Compound; Symmetry; Case; Method; Change in total magnetic moment of the cell on adding one C atom [Bohr magnetons]
Ni4GeSi; Pmn2_1, No. 31; C in an interstitial position (C(i)); revTPSS; 0.00
Ti3Ni20B6; Fm-3m; interstitial C; r²SCAN; 0.00